Task: estimate the DFT (PBEsol) result for Ag2NiO2 (No. 164).
Answer: ρ_calc 8.33 g cm⁻³ and DOS at the Fermi level 0.57 per eV per atom

Q: What does DFT (r2SCAN) give for Sr3Mn2Al2As2O5 (No. 139)?
A: The ρ_calc is 5.26 g cm⁻³, the energy relative to competing phases is 22 meV atom⁻¹ and the cohesive energy per atom is 5.18 eV per atom.

Task: estimate the DFT (PBE) result for RbMnS2 (No. 12).
Answer: ρ_calc 3.80 g cm⁻³, energy relative to competing phases 167 meV atom⁻¹, cohesive energy per atom 3.46 eV per atom and DOS at the Fermi level 0.18 per eV per atom

Q: What does DFT (r2SCAN) give for ReFe3Si2 (No. 164)?
A: The ρ_calc is 9.59 g cm⁻³, the cohesive energy per atom is 5.32 eV per atom and the DOS at the Fermi level is 0.585 per eV per atom.

Q: What does r2SCAN+U give for Na3CrO4 (No. 121)?
A: The ρ_calc is 2.83 g cm⁻³ and the energy relative to competing phases is 27 meV atom⁻¹.

Q: What does DFT (r2SCAN) give for NaUVO6 (No. 143)?
A: The ρ_calc is 5.57 g cm⁻³, the energy relative to competing phases is 120 meV atom⁻¹ and the cohesive energy per atom is 5.87 eV per atom.

Task: estimate the r2SCAN+rVV10 result for KMnO2 (No. 31).
Answer: ρ_calc 4.00 g cm⁻³ and cohesive energy per atom 4.55 eV per atom

Q: What does DFT (PBE) give for Cs3EuCl6 (No. 14)?
A: The ρ_calc is 3.10 g cm⁻³, the energy relative to competing phases is 7 meV atom⁻¹ and the cohesive energy per atom is 3.33 eV per atom.

Task: estimate the r2SCAN+rVV10 result for AgBiCdO4 (No. 10).
Answer: ρ_calc 6.77 g cm⁻³, energy relative to competing phases 120 meV atom⁻¹ and cohesive energy per atom 3.46 eV per atom

Task: estimate the r2SCAN+rVV10 result for Hf2S (No. 194).
Answer: ρ_calc 11.22 g cm⁻³, energy relative to competing phases -39 meV atom⁻¹, cohesive energy per atom 6.68 eV per atom and DOS at the Fermi level 0.37 per eV per atom
Experiment gives it a density of 11 g/cm³ (x-ray).

Q: What does DFT (PBE) give for CsHoTe2 (No. 122)?
A: The ρ_calc is 4.43 g cm⁻³ and the energy relative to competing phases is 175 meV atom⁻¹.

Q: What does DFT (r2SCAN) give for rock-salt BaO?
A: The ρ_calc is 5.98 g cm⁻³, the energy relative to competing phases is -511 meV atom⁻¹ and the cohesive energy per atom is 5.20 eV per atom.
As measured, it has a density of 5.992 g/cm³ and a cohesive energy of 235 kcal/mol (atomization energy per formula unit).

Task: estimate the DFT (r2SCAN) result for BaLa2Mn4Si4 (I4/mmm).
Answer: ρ_calc 5.13 g cm⁻³, energy relative to competing phases 78 meV atom⁻¹, cohesive energy per atom 4.27 eV per atom and DOS at the Fermi level 0.55 per eV per atom

Q: What does DFT (r2SCAN) give for BeAl2S4 (No. 31)?
A: The ρ_calc is 2.33 g cm⁻³, the energy relative to competing phases is -9 meV atom⁻¹ and the cohesive energy per atom is 4.50 eV per atom.

Q: What does DFT (r2SCAN) give for Ru2SiP (No. 4) (spin polarization neglected)?
A: The ρ_calc is 7.96 g cm⁻³, the cohesive energy per atom is 5.67 eV per atom and the DOS at the Fermi level is 0.792 per eV per atom.

Task: estimate the DFT (PBE) result for laffittite (AgHgAsS3).
Answer: ρ_calc 5.62 g cm⁻³, energy relative to competing phases 7 meV atom⁻¹ and cohesive energy per atom 2.61 eV per atom
Experiment gives it a density of 6.15 g/cm³ (laffittite, calculated from lattice parameters, X-ray).

Q: What does r2SCAN+U+rVV10 give for Fe3O2Br5 (No. 31)?
A: The ρ_calc is 3.92 g cm⁻³ and the energy relative to competing phases is 137 meV atom⁻¹.

Task: estimate the DFT (r2SCAN) result for LiAgO2 (No. 12).
Answer: ρ_calc 5.64 g cm⁻³, energy relative to competing phases 44 meV atom⁻¹ and cohesive energy per atom 3.39 eV per atom

Q: What does r2SCAN+rVV10 give for CuFeI4 (No. 82)?
A: The ρ_calc is 5.00 g cm⁻³ and the cohesive energy per atom is 2.77 eV per atom.

Q: What does rev-vdW-DF2 give for LiBOF2 (C2221)?
A: The ρ_calc is 2.66 g cm⁻³.

Task: estimate the r2SCAN+U result for MgMoO2(SeO4) (P21212).
Answer: ρ_calc 4.30 g cm⁻³ and energy relative to competing phases 53 meV atom⁻¹

Q: What does DFT (PBE) give for BiBr3 (No. 198)?
A: The ρ_calc is 4.62 g cm⁻³, the energy relative to competing phases is 74 meV atom⁻¹ and the cohesive energy per atom is 2.37 eV per atom.
Experiment gives BiBr3 (P21/c) a density of 5.604 g/cm³ (specific gravity of crystals) and a cohesive energy of 1.96 eV per atom (heats of formation).

Q: What does r2SCAN+rVV10 give for MgMnS2 (Pmma)?
A: The ρ_calc is 3.44 g cm⁻³, the energy relative to competing phases is 31 meV atom⁻¹ and the cohesive energy per atom is 4.23 eV per atom.

Task: estimate the DFT (PBE) result for KBaSb (P63/mmc).
Answer: ρ_calc 4.17 g cm⁻³ and cohesive energy per atom 2.63 eV per atom

Q: What does r2SCAN+U give for RaBaFeTeO6 (No. 119)?
A: The ρ_calc is 7.56 g cm⁻³ and the energy relative to competing phases is 18 meV atom⁻¹.

Q: What does DFT (r2SCAN) give for Cd3AsAt3 (Amm2)?
A: The ρ_calc is 6.24 g cm⁻³ and the energy relative to competing phases is 8 meV atom⁻¹.

Q: What does DFT (r2SCAN) give for Ag3NiSbO5 (No. 12)?
A: The ρ_calc is 7.19 g cm⁻³, the energy relative to competing phases is 27 meV atom⁻¹, the cohesive energy per atom is 3.87 eV per atom and the DOS at the Fermi level is 0.03 per eV per atom.

Q: What does DFT (r2SCAN) give for CsTaTe3 (No. 20)?
A: The ρ_calc is 6.20 g cm⁻³, the cohesive energy per atom is 3.84 eV per atom and the DOS at the Fermi level is 0.257 per eV per atom.

Q: What does DFT (PBEsol) give for LaPtAl (Pnma)?
A: The ρ_calc is 9.46 g cm⁻³ and the DOS at the Fermi level is 0.53 per eV per atom.

Q: What does DFT (PBE) give for ullmannite-type IrSbSe (P213)?
A: The ρ_calc is 10.61 g cm⁻³ and the cohesive energy per atom is 4.66 eV per atom.
In experiments on it, the density is 11.04 g/cm³ (pyrite type, 298 K, ordered, X-ray density).

Q: What does DFT (r2SCAN) give for BaB2O4 (No. 41)?
A: The ρ_calc is 3.74 g cm⁻³, the energy relative to competing phases is 12 meV atom⁻¹ and the cohesive energy per atom is 6.57 eV per atom.
In the lab, BaB2O4 (β, R3c) shows a density of 3.85 g/cm³ (298 K).

Task: estimate the r2SCAN+U result for tetragonal NiCr2O4.
Answer: ρ_calc 5.21 g cm⁻³ and energy relative to competing phases 23 meV atom⁻¹
When NiCr2O4 (spinel, Fd-3m) is measured, the density is 5.27 g/cm³.